First-principles data

* wurtzite GaN, As-Li pair (As$_{\mathrm{N}}$–Li$_{\mathrm{Ga}}$), charge 0, atom: Li with 3 N at 1.91 to 1.94 Å, 1 As at 2.39 Å and 2 Ga at 2.55 Å, part of the defect: HSE06 ΔSCF on r2SCAN geometries (remark: such values missed their lab check, which had only other elements; HSE06 may give another structure) Li 1s BE shift referenced to the lithium-on-gallium defect with charge -2 1.93 eV